DFT results

With vdW-DF3-opt2, we obtain for Ge<sub>3</sub>Ga<sub>3</sub>Sb<sub>3</sub>Se<sub>2</sub>S (P31m) an energy of mixing from GeGaSbSe and GeGaSbS in the P3m1 structure of -1.279 meV/atom.
With vdW-DF3-opt2, we obtain for Ge<sub>3</sub>Ga<sub>3</sub>Sb<sub>3</sub>SeS<sub>2</sub> (P31m) an energy of mixing from GeGaSbSe and GeGaSbS in the P3m1 structure of -1.208 meV/atom.